[r2SCAN] Ca2NpS4 [Pbam, no. 55]: effective electron mass in the c direction = 5.1 m₀, conduction-band effective mass along a = 16 m₀, conduction-band effective mass along b = 20 m₀
[r2SCAN] ZnAuF5 [P-1, no. 2]: electron effective mass at 7° from [1−1−1] = 1.8 m₀, electron effective mass at 12° from [1−11] = 3.0 m₀, electron effective mass at 22° from [110] = 20 m₀